With DFT (r2SCAN), we obtain for N substituting for S in ReSSe (space group I-4m2) (1 in 8) a lattice parameter a of 6.819 Å, a unit cell dimension c of 9.656 Å, an average distance from the dopant site to its 3 nearest neighbors of 2.053 Å and a relative change in mean atomic volume of -1.700 %. With DFT (PBEsol), we obtain for a neutral Se self-interstitial in B2 K2 Se7 (space group P1̄, #2) (44-atom cell, from the pure elements) a defect formation enthalpy ΔH_f of 0.9 eV. Calculations on an I dopant on a Br site (site 1 of 2) in Ag1 Br6 Na2 Sb1 (space group R3, #146) (1 in 24) with DFT (r2SCAN) yield a lattice parameter a of 7.316 Å, a unit cell dimension c of 19.69 Å, an average distance from the dopant site to its 4 nearest neighbors of 3.059 Å and a relative change in mean atomic volume of 0.966 %. With r2SCAN+SOC, we obtain for the H1 K1 Pd1 (100) surface (space group Cmcm, #63) (5.4 Å film) (remark: doubtful: it includes the strain energy of another functional's geometry) a surface energy of 0.3 J m⁻². Calculations on a Fe dopant on a Mo site in Al6 Cu2 Mo1 (space group P3̄m1, #164) (1 in 4) with DFT (r2SCAN) yield a lattice parameter a of 3.985 Å, a unit cell dimension c of 10.74 Å, an average distance from the dopant site to its 8 nearest neighbors of 2.610 Å and a relative change in mean atomic volume of -0.203 %. With MACE-MPA-0 (machine-learned potential), we obtain for Ge1 Ni1 Sr2 (space group R3m, #160) (remark: without LO-TO splitting) a maximum zone-center phonon frequency (no LO-TO splitting) of 181 cm⁻¹. With DFT (PBEsol), we obtain for the Heusler HfPd₂Al (110) surface (9.0 Å film) a work function Φ of 4.2 eV. With r2SCAN+SOC, we obtain for Ru1 Ti1 V2 (space group F4̄3m, #216) an electronic DOS in a window of about ±0.2 eV centered on the Fermi energy of 1.143 states/eV per atom and a mean Fermi velocity ⟨v_F⟩ of 3.739 10⁵ m/s. With DFT (PBEsol), we obtain for RhPd8 (space group I4/mmm) an electronic DOS in a window of about ±0.2 eV centered on the Fermi energy of 2.136 states/eV per atom, a Hill shear modulus of 62.76 GPa, a Hill-averaged Young's modulus of 171.5 GPa, a c11 of 313.5 GPa, a c12 of 140.4 GPa and a c13 of 187.6 GPa. Calculations on the (010) surface of Pd3Ag4 (space group Immm) (7.9 Å film) with hybrid DFT (HSE06) yield an electronic DOS in a window of about ±0.2 eV centered on the Fermi energy of 0.245 states/eV per atom. With PBEsol+DMFT, we obtain for the Co1 Ir1 Ta1 (101̄0) surface (space group P6₃/mmc, #194) (3.7 Å film) a largest persistent d-electron local moment in the paramagnet of 0.224 μ_B, a highest instantaneous on-site magnetic moment of the d electrons of 1.456 μ_B and a quasiparticle mass enhancement factor m*/m_b of 1.229. With HSE12, we obtain for the (100) surface of RbCrI3 (space group C2/m) (20.4 Å film) a magnetic moment of 0.8 μB per atom.